At the r2SCAN level, Hf at the Ga position (site 2 of 2) in gamma-gallium selenide (R3m, rhombohedral) (1 out of 14) (remark: doubtful: it includes the strain energy of another functional's geometry) shows a substitutional energy of 1.1 eV. According to PBEsol, the (100) surface of Y2RhNiAl (Imm2) (8.2 Å film) has a specific surface energy of 1.6 J m-2.